Calculations on Ca2RuO4 (dicalcium ruthenate) (Pbca) with HSE06 yield a computed band gap of 0.96 eV.

Calculations on MoNb(001) surface (Cmmm) (slab: large) with RPBE yield an adsorption energy of N by RPBE of -1.54 eV.

With r2SCAN, we obtain for a neutral N vacancy in Zr5BN4 (I4/m) (N-rich) a formation energy of 3.62 eV.

With r2SCAN, for its lowest face, we obtain for RuSn (P2_13) a surface energy of 1.39 J/m² and a work function of 4.50 eV.

Calculations on a chlorine interstitial in B2Ru5Ta3 (P4/mbm) with r2SCAN yield a binding energy of one added Cl atom of -5.09 eV, a volume that one added Cl atom takes up of 17.7 Å³ and a change of the cell's net moment with one Cl atom added of 0.00 μB.

With r2SCAN, we obtain for Zr2Al4C5 (R-3m) a density of 4.40 g/cm³, an energy above competing phases of 29 meV/atom, a cohesive energy of 6.31 eV/atom and a states at Fermi level of 0.17 per eV per atom.

Calculations on CdGaSb3Sn(015) surface (Imm2) with r2SCAN+rVV10 yield a surface energy of 0.55 J/m2.

With r2SCAN+rVV10, we obtain for CaGe3 (I4/mmm) a volume of 20.5 Å³/atom.

With RPBE, we obtain for InGaBi2 (I-42d) (remark: relaxed again to a volume 8% larger than its try's) an adsorption energy of N by RPBE of 2.11 eV.

With r2SCAN, we obtain for C16HfNb8Ti7 (P-1) a shear modulus of 209 GPa and a Young's modulus of 504 GPa.

Calculations on GeSmZn (P6_3/mmc) with r2SCAN yield an elongation of the equilibrium shape of 1, a flatness of the equilibrium shape of 1.064, a mean surface energy of the equilibrium shape of 1.21 J/m², a formation energy of a 5 nm particle of -0.599 eV per atom and a sphericity of the equilibrium shape of 0.93.

Calculations on Hf5Ir3 (P6_3/mcm) with r2SCAN yield a surface energy of the lowest termination of the easiest face of 1.79 J/m².